When the band of the C-C stretch of CH3 bonded to C (mixed with the C-C stretch of CH2 bonded to C and Si; one mode per cell) at the reacting site before the step O-H* + O-Si(nPr)Cl2* → (O)2Si(nPr)Cl* + HCl (earlier: Si(nPr)Cl3 binds at O-H and loses Cl as HCl) on amorphous SiO2 slab bearing 4.1 OH per square nanometer of surface (1.5 nm² cell) is calculated with rev-vdW-DF2 (remark: such values missed their lab check in r2SCAN+rVV10; one small patch, and a learned potential made the glass), the harmonic frequency is 1022 cm^-1.